First-principles data

HSE06 predicts that hexagonal NiRu3Mo2 (P-6m2, No. 187) (remark: without LO-TO splitting) has an ω_max(Γ) of 292 cm^-1.
HSE06 gives monoclinic Cu3Pt (C2/m, No. 12) (at the lattice parameters of PtAu3) (remark: without LO-TO splitting) an ω_max(Γ) of 112 cm^-1.
r2SCAN gives OsGa3 (P42/mnm) (-2.4% biaxial strain in the (001) plane) (remark: without LO-TO splitting) an ω_max(Γ) of 346 cm^-1.
PET-OMat-S (machine-learned potential) predicts that trigonal VNbTaN3 (P3, No. 143) (remark: without LO-TO splitting) has an ω_max(Γ) of 664 cm^-1.
PBEsol gives HfZn (P4/nmm) (remark: without LO-TO splitting) an ω_max(Γ) of 180 cm^-1.
r2SCAN predicts that rhombohedral ordered HgS0.8Te0.2 (R3m, No. 160) (remark: without LO-TO splitting) has an ω_max(Γ) of 276 cm^-1.
r2SCAN+rVV10 gives orthorhombic ordered Ge0.5Sn0.5S (Amm2, No. 38) (remark: without LO-TO splitting) an ω_max(Γ) of 302 cm^-1.
r2SCAN gives tetragonal Al4NPAs2 (P-42m, No. 111) (remark: without LO-TO splitting) an ω_max(Γ) of 504 cm^-1.